## orthorhombic Sr2Pt4Al3 in Cmce
r2SCAN results
calculated bandgap: 0.00 eV